Simulation summary

1. LuMnRuGe2 [I-4m2]: MS-PBEl (remark: doubtful: it includes the strain energy of another functional's geometry) formation energy -0.6 eV per atom
2. Ga3AlAs3Sb [R3m]: SCAN (remark: doubtful: it includes the strain energy of another functional's geometry) formation energy -0.3 eV per atom